Calculated properties

## HfIr7 (Fm-3m, No. 225)
rev-vdW-DF2 results
remark: doubtful: it includes the strain energy of another functional's geometry
formation energy per atom: -0.4 eV/atom

## C2GeZr (P3m1, No. 156)
PBEsol results
formation energy per atom: 0.2 eV/atom